Calculated properties

| formula | space group | method | result |
|---|---|---|---|
| AuLaO2 | P2_1/m, monoclinic | r²SCAN | highest zone-centre vibration of the computed cell 635.7 cm⁻¹ |
| Fe3GaSn2 | P6/mmm, hexagonal | HSE12 | largest spin moment on one atom 3.053 μB |
| AlBN2 | P3m1, trigonal | PBEsol+D3 | calculated band gap 4.04 eV |
| CoPt4 | I4/m, tetragonal | TM | net magnetic moment 0.62 μB/atom |